Computed values

formula & case & theory & remark & result \\
\hline
(101)-oriented α-cristobalite SiO$_{2}$ capped with 4.9 NH$_{2}$ per nm² of surface & reaction N-H* + HfCp(NMe2)3 → N-Hf(C5H5)(NMe2)2* + HNMe2 (HfCp(NMe2)3 = (cyclopentadienyl)tris(dimethylamido)hafnium), simulation cell cross-section 1.63 nm² & r²SCAN+rVV10 & this method missed its lab check on barriers; the slab has a lower form; the surface is metastable, as it has a lower form & activation energy from the adsorbed state 0.55 eV; energy of the transition state with respect to the separated reactants -0.36 eV \\
bare c-TaN(100) (distorted) & reaction RuCpEt(CO)2 → RuC9H10O2* (in which its C bonds to the surface's N; RuCpEt(CO)2 = dicarbonyl(cyclopentadienyl)(ethyl)ruthenium), simulation cell cross-section 1.54 nm² & r²SCAN+rVV10 & this method missed its lab check on barriers; a structure isn't fully relaxed; the ideal slab's distortion is peculiar to this cell & activation energy from the adsorbed state 0.79 eV; energy of the transition state with respect to the separated reactants -2.19 eV \\
β-Si$_{3}$N$_{4}$(0001) with Si-H and NH surface densities of 6.0 and 6.0 nm⁻² & reaction N-H* + RuCp2 → N-Ru(C5H5)* + CpH (RuCp2 = bis(cyclopentadienyl)ruthenium), simulation cell cross-section 1.50 nm² & rev-vdW-DF2//r²SCAN+rVV10 & r2SCAN+rVV10 missed its lab check on barriers & activation energy from the adsorbed state 2.99 eV; energy of the transition state with respect to the separated reactants 2.44 eV \\
bare Ru(0001) surface & reaction [C5H14NSi]* + Hf(OiPr)4 → OiPr* + [C5H14NSi]Hf(OiPr)3* (Hf(OiPr)4 = tetraisopropoxohafnium) at a full inhibitor layer of (dimethylamino)trimethylsilane (bound by SiMe3(NMe2) → SiC5H14N* + ½ H2; 1.9 per nm²), simulation cell cross-section 1.57 nm² & rev-vdW-DF2//r²SCAN+rVV10 & not checked against measurements; an unconfirmed saddle & activation energy from the adsorbed state 2.35 eV \\
a-HfO$_{2}$ with an OH site density of 6.7 sites/nm² & reaction O-H* + MoCl5 → O-MoCl4* + HCl at a full inhibitor layer of acetylacetone (enol) (bound by Hacac + OH* → C5H7O2* + H2O; 3.3 per nm²), simulation cell cross-section 1.19 nm² & r²SCAN+rVV10 & not checked against measurements; an electron may have moved between the precursor and the surface; from a constrained structure, not a true saddle; one patch of a glass that a learned potential made; the adsorbed precursor is ionized, so this holds only at about one per cell & activation energy from the adsorbed state 0.98 eV \\
bare TiN(100) slab & reaction Ru(EtCp)(NC4H4) → C11H12NRu* + H* (by C-H scission, on the surface's metal atoms; Ru(EtCp)(NC4H4) = (ethylcyclopentadienyl)(pyrrolyl)ruthenium) at a full inhibitor layer of bis(dimethylamino)dimethylsilane (bound by SiMe2(NMe2)2 → SiC4H12N* + C2H6N*; 1.1 per nm²), simulation cell cross-section 1.78 nm² & r²SCAN+rVV10 & not checked against measurements; an unconfirmed saddle; its electronic state is in doubt & activation energy from the adsorbed state 1.75 eV \\
product state of O-H* + Mo(C$_{6}$H$_{6}$)$_{2}$ → O-Mo(C$_{6}$H$_{6}$)(C$_{6}$H$_{6}$·H)* on amorphous Ta$_{2}$O$_{5}$ with 4.7 OH per nm² & reaction Mo(C6H6)(C6H6·H)* + H2 → MoH(C6H6)(C6H6·H)* + H* (with that H on an atom that held the fragment), simulation cell cross-section 1.27 nm² & optB88-vdW//r²SCAN+rVV10 & not checked against measurements; a lower path may exist; one patch of a glass that a learned potential made; the slab has a lower form & activation energy from the adsorbed state 1.24 eV; energy of the transition state with respect to the separated reactants 1.14 eV \\
4H-SiC(0001), with one OH on each top Si atom & reaction O-H* + Hf(MeCp)2Me(OMe) → O-Hf(MeCp)2(OMe)* + CH4 (Hf(MeCp)2Me(OMe) = methoxo(methyl)bis(methylcyclopentadienyl)hafnium), 0.98 nm² cell & rev-vdW-DF2//r²SCAN+rVV10 & r2SCAN+rVV10 missed its lab check on barriers; on the hexagonally stacked one of this polytype's two terraces; the saddle may be that of another motion & activation energy from the adsorbed state 1.16 eV; energy of the transition state with respect to the separated reactants 0.46 eV \\
Cl-covered Si$_{0.5}$Ge$_{0.5}$(100)-(2×1) in which both atoms of every dimer carry one Cl each & reaction SiH3Cl → SiH3* + Cl* (opening one of the surface's Si-Ge bonds), simulation cell cross-section 1.22 nm² & HSE06-D3(BJ)//r²SCAN+rVV10 & r2SCAN+rVV10 missed its lab check on barriers; a lower path may exist; one random arrangement of the alloy & activation energy from the adsorbed state 2.33 eV; energy of the transition state with respect to the separated reactants 2.07 eV \\
H-passivated Si(100)-2×1 with each dimer atom bonded to one H & reaction MoO2(acac)2 → MoO2(acac)* + acac* (opening one of the surface's Si-Si bonds; MoO2(acac)2 = bis(acetylacetonato)dioxomolybdenum), simulation cell cross-section 2.36 nm² & optB88-vdW//r²SCAN+rVV10 & r2SCAN+rVV10 missed its lab check on barriers; a higher saddle may lie on the way; an unconfirmed saddle & activation energy from the adsorbed state 1.62 eV; energy of the transition state with respect to the separated reactants 0.61 eV \\
disordered RuO2 layer on Ru(0001), with 3.8 OH per nm² (a model of ruthenium's native oxide) & reaction C2H3O2* → CH3* + CO2 at a full inhibitor layer of acetic acid (bound by AcOH + OH* → C2H3O2* + H2O; 3.8 per nm²), 1.57 nm² cell & r²SCAN+rVV10 & this method missed its lab check on layers' densities and losses; a higher saddle may lie on the way; a structure isn't fully relaxed; its electronic state is in doubt; one patch of a glass that a learned potential made & reaction barrier 2.25 eV \\
hydroxylated hexagonal La$_{2}$O$_{3}$(0001) (10.0 OH/nm²) & reaction C4H9S* + H* → BuSH at a full inhibitor layer of butanethiol (bound by BuSH + OH* → C4H9S* + H2O; 5.8 per nm²), simulation cell cross-section 1.20 nm² & ωB97M-V//r²SCAN+rVV10 & r2SCAN+rVV10 missed its lab check on layers' densities and losses; the slab has a lower form; the surface has many forms, and lower ones may exist & reaction barrier 0.99 eV; reaction energy before product desorption 0.80 eV; ΔE$_{rxn}$ to the separated products 1.87 eV; ΔE$_{des}$ (gaseous product) 1.07 eV \\
bare W(110) surface & reaction C4H7O* + H2O → C4H8O + OH* at a full inhibitor layer of butanoic acid (bound by nPrCOOH → C4H7O* + O* + ½ H2; 4.0 per nm²), simulation cell cross-section 1.48 nm² & RPBE//r²SCAN+rVV10 & r2SCAN+rVV10 missed its lab check on layers' densities and losses & activation energy from the adsorbed state 0.59 eV; energy of the transition state with respect to the separated reactants 0.88 eV; reaction energy from the separated reactants to the adsorbed products -0.27 eV; reaction energy to the fully separated products, referenced to the separated reactants -0.11 eV; ΔE$_{des}$ (gaseous product) 0.16 eV \\
a-MoO$_{3}$ with 4.1 OH/nm² (Mo native oxide model) & reaction Ru(EtCp)2 → C14H17Ru* + H* (by C-H scission; Ru(EtCp)2 = bis(ethylcyclopentadienyl)ruthenium) at a full inhibitor layer of acetic acid (bound by AcOH + OH* → C2H3O2* + H2O; 4.1 per nm²), simulation cell cross-section 1.46 nm² & rev-vdW-DF2//r²SCAN+rVV10 & not checked against measurements; a structure isn't fully relaxed; its electronic state is in doubt; one patch of a glass that a learned potential made; other bonds change too; the reference layer relaxed to a lower form & activation energy from the adsorbed state 0.88 eV \\
amorphous TiO$_{2}$ at an OH density of 4.1 per nm² on which Ru(cymene)(chd) has bound as O-Ru(cymene)(chd·H)* by taking H from a surface O-H* & reaction Ru(cymene)(chd·H)* + H2 → RuH(cymene)* + chd·H2, simulation cell cross-section 1.46 nm² & HSE06-D3(BJ)//r²SCAN+rVV10 & not checked against measurements; a lower path may exist; an approximate top, which may be no true saddle; one patch of a glass that a learned potential made & activation energy from the adsorbed state 0.98 eV; energy of the transition state with respect to the separated reactants 0.87 eV \\
H-passivated Ge(100)-2×1 with each dimer atom bonded to one H & reaction Ge-H* + MoCl5 → Ge-MoCl4* + HCl, simulation cell cross-section 1.28 nm² & r²SCAN+rVV10 & this method missed its lab check on barriers; an electron probably moves on adsorption & activation energy from the adsorbed state 0.57 eV \\
bare Cu(111) surface & reaction Mo(C6H6)2 → Mo(C6H6)* + C6H6*, simulation cell cross-section 0.88 nm² & rev-vdW-DF2//r²SCAN+rVV10 & r2SCAN+rVV10 missed its lab check on barriers; a lower path may exist; crowded by its periodic images & activation energy from the adsorbed state 1.83 eV \\
amorphous WO3 with 4.1 OH per nm² (a model of tungsten's native oxide), carrying the product of O-H* + Ru(acac)3 → O-Ru(acac)2* + Hacac & reaction Ru(acac)2* + H2 → RuH(acac)* + Hacac, simulation cell cross-section 1.46 nm² & rev-vdW-DF2//r²SCAN+rVV10 & not checked against measurements; an approximate top, which may be no true saddle; an unconfirmed saddle; one patch of a glass that a learned potential made; the precursor's own reaction is doubtful & activation energy from the adsorbed state 1.49 eV; energy of the transition state with respect to the separated reactants 1.41 eV \\
clean NiSi(010) (Pnma setting, b the shortest axis) & reaction Ru(dmbd)(CO)3 → C9H9O3Ru* + H* (by C-H scission; Ru(dmbd)(CO)3 = tricarbonyl(2,3-dimethylbutadiene)ruthenium), simulation cell cross-section 1.13 nm² & optB88-vdW//r²SCAN+rVV10 & r2SCAN+rVV10 missed its lab check on barriers; a lower path may exist; a lower, reacted state exists; includes a rearrangement of the surface; the slab has a lower form & activation energy from the adsorbed state 1.35 eV \\
amorphous Al$_{2}$O$_{3}$ with 7.2 OH/nm² after Ru(chd)(CO)$_{3}$ → Ru(chd)(CO)$_{2}$* + CO & reaction Ru(chd)(CO)2* + H2 → Ru(chd)(CO)(H2)* + CO, simulation cell cross-section 1.11 nm² & optB88-vdW//r²SCAN+rVV10 & not checked against measurements; one patch of a glass that a learned potential made; the ligand could probably leave far faster unaided; the slab has a lower form & activation energy from the adsorbed state 1.82 eV; energy of the transition state with respect to the separated reactants 1.69 eV \\
wurtzite CoO(0001) with 5.7 bridging OH per nm² (a model of cobalt's native oxide) & reaction Ru(acac)2(CO)2 → Ru(acac)(CO)2* + acac* (Ru(acac)2(CO)2 = bis(acetylacetonato)dicarbonylruthenium), 1.40 nm² cell & optB88-vdW//r²SCAN+rVV10 & r2SCAN+rVV10 missed its lab check on barriers; a lower path may exist; a lower, reacted state exists; this method nearly closes the oxide's gap & activation energy from the adsorbed state 1.21 eV \\
bare Co(0001) surface & reaction MoCl5 → MoCl5* (between the inhibitors) at a full inhibitor layer of butylphosphonic acid (bound by BuPO3H2 → PC4H10O3* + ½ H2; 5.4 per nm²), less one molecule per cell,, simulation cell cross-section 1.47 nm² & optB88-vdW//r²SCAN+rVV10 & not checked against measurements; the adsorbed precursor is ionized, so this holds only at about one per cell; the inhibitors move aside, over an unknown barrier; the top may be a constrained point on the way into the layer & activation energy from the adsorbed state 1.43 eV \\